Crystal & Space group & Theory & Magnetization M [μB/atom] \\
\hline
Co$_{5}$Ni$_{4}$ & #139 & OFR2 & 1.22 \\